Calculated properties

- As4 In6 P1 Sb1 (P3m1): HSE06 (remark: doubtful: it includes the strain energy of another functional's geometry) formation energy -0.3 eV/atom
- Ca3 O1 Si1 (Imma): MACE-MPA-0 (machine-learned potential) formation energy -1.5 eV/atom
- O4 Sn1 Zn2 (Cmmm): HSE06 formation energy -1.6 eV/atom
- Ge4 Ni2 Ru1 (R-3m): LDA formation energy -0.2 eV/atom
- Au2GeSe2Te (Imm2): LDA formation energy 0.0 eV/atom
- Ba3Al4O9 (R-3m): LDA (remark: doubtful: it includes the strain energy of another functional's geometry) formation energy -3.2 eV/atom
- BiNbO4 (Pbcn): r²SCAN+D3(BJ) formation energy -2.3 eV/atom
- Ca1 Cd1 O2 (R-3m): HSE06 (remark: doubtful: it includes the strain energy of another functional's geometry) formation energy -2.1 eV/atom